Computed values

hybrid DFT (HSE06) gives Al1 Li1 Ni1 Ti1 (F-43m, No. 216) a calculated smallest valence-to-conduction band separation at the same k-point of 1.53 eV and a bandgap calculated with spin–orbit coupling (SOC) of 1.09 eV.
DFT (r2SCAN) predicts that Rh1 Ti3 Zr2 (R-3m, No. 166) has a C_abs/V of a small sphere in water (400–700 nm) of 13 μm²/μm³ and a C_abs/V of a small sphere in water (700–1350 nm) of 4.1 μm²/μm³.
DFT (r2SCAN) gives Mg4Ni3Cu (P4/mmm) a 3d-projected local density of states at the Fermi level per eV per nickel atom of 0.51 and a 3d-projected local density of states at the Fermi level per eV per copper atom of 0.067.
DFT (r2SCAN) predicts that Ga3 Ni1 Sc8 (P6_3mc, No. 186) has a nearest-neighbour bond length d(Sc–Ni) of 2.48 Å and a nearest-neighbour bond length d(Sc–Ga) of 2.76 Å.
DFT (r2SCAN) gives Ga1 Ge1 Mg4 Pt2 (P-6m2, No. 187) a ΔE_f of -0.67 eV per atom.
DFT (r2SCAN) predicts that Al1 Ga1 Pd1 Ru1 (Pmmm, No. 47) has a reflectance at 450 nm of 44 %, a reflectance at 550 nm of 44 %, a reflectance at 633 nm of 55 % and a reflectance at 650 nm of 55 %.
r2SCAN with spin–orbit coupling predicts that Cs2BiCuBr6 (Fm-3m) has a valence-band spin-splitting energy of 0.00 meV, a valence-band spin-splitting coefficient α of 0.00 eV Å, a conduction-band spin splitting of 0.00 meV and a SOC-induced spin-splitting parameter α (conduction band) of 0.00 eV Å.
DFT (r2SCAN) gives Ba2 Sr5 (C2/m, No. 12) an elastic stiffness constant C44 of 11.3 GPa, an elastic stiffness constant C55 of 7.9 GPa, an elastic stiffness constant C66 of 11.7 GPa, an elastic stiffness constant C15 of 4.6 GPa, an elastic stiffness constant C25 of 0.0 GPa and an elastic stiffness constant C35 of -4.5 GPa.
DFT (r2SCAN) predicts that Al2 Au1 Pd6 (C2/m, No. 12) has a V_zz at the Al nucleus of 1.09 ×10²¹ V/m², a (V_xx − V_yy)/V_zz at the Al site of 0.32, an Al quadrupolar coupling magnitude of 3.87 MHz and an Al NQR frequency ν_NQR (highest line) of 1.14 MHz.
DFT (r2SCAN) gives N1 Rh1 Sr1 (P4_2/mmc, No. 131) a density of electronic states at ε_F of 0.36 per eV per atom.
r2SCAN+rVV10 predicts that SrCaSe2 (P4/nmm) has a formation energy relative to the convex hull of 20 meV atom⁻¹, a cohesion energy of 4.73 eV per atom and a calculated density of 4.21 g/cc.
DFT (r2SCAN) gives Y2Au3Zn6 (P-62m) an interband ε_2 at 3 eV of 7.1 and an interband ε_2 at 5 eV of 6.1.